Computed values

| compound | symmetry | system | expt. | functional | remark | result |
|---|---|---|---|---|---|---|
| Y2AlSi2 | Immm | +0.75% biaxial strain in the (001) plane | - | PBE | - | density of states within about 0.2 eV of the Fermi level 0.476 states/eV per atom |
| HfPtSn | F-43m | on the lattice of TiPtSn | - | LDA | - | computed band gap 0.98 eV |
| Al4PN3 | Cm | - | - | PBEsol | doubtful: the gap is so narrow that the bands may be inverted | mean electron mass 0.26 m_e |
| LiGaO2 | P41212 | on the lattice of LiInO2 | unstrained LiGaO2 (orthorhombic, Pna21): band gap 5.6 eV | HSE06 | - | computed smallest direct gap 4.417 eV |
| ordered In0.5Ga0.25Al0.25N | P3m1 | - | - | PBEsol | - | computed band gap 0.46 eV |
| ordered PtGe0.5Si0.5 | P21/m | +1.5% biaxial strain in the (010) plane | - | MS2 | - | computed band gap 0.00 eV |
| GaIn2BP4 | Pm | +4.5% shear strain between [010] and [001] | - | PBE | - | mean distance to the nearest neighbour 2.223 Å; shortest distance from Ga to its first shell of neighbours 2.352 Å; longest distance from Ga to its first shell of neighbours 2.558 Å |
| SnSi3O8 | Cmmm | -1.2% uniaxial strain along [100] | - | HSE06@PBE | - | computed smallest direct gap 5.450 eV |
| BaPbO3 | P63/mmc | - | BaPbO3 (perovskite type): density 8.352 g/cm³ (X-ray cell volume) | PBEsol | - | density 7.495 g/cm³; mean distance to the nearest neighbour 2.353 Å; lattice constant a 5.923 Å; lattice constant c 5.724 Å; mean distance from the Pb site to its 6 nearest neighbours 2.200 Å |
| BaAg2O2 | I41/amd | -0.5% biaxial strain in the (110) plane | - | PW91 | doubtful: the differences between the cells may be largely numerical noise or rounding | mean electron mass 0.78 m_e |
| Si3CGe2 | Cm | - | - | PBE | - | density of states within about 0.4 eV of the Fermi level 0.138 states/eV per atom |
| CuCo | P-3m1 | on the lattice of RhCo | - | PBE | - | net moment 0.00 μB/atom |
| zinc-blende AlN | - | +2% biaxial strain in the (111) plane, other dimensions held | - | PBE+D3(BJ)-ATM | - | lowest optical phonon at the zone centre (negative if imaginary) 610.2 cm⁻¹ |
| Ba2LaFe3O9 | P-3m1 | at 2.5 GPa | - | PBE | - | computed band gap 0.00 eV |
| Ga7AlP3As5 | Cm | - | - | PBE | - | hole mass (harmonic mean over directions) 0.155 m_e |
| ordered Zr0.75Ti0.25O2 | Amm2 | - | - | HSEsol | - | computed band gap 4.34 eV |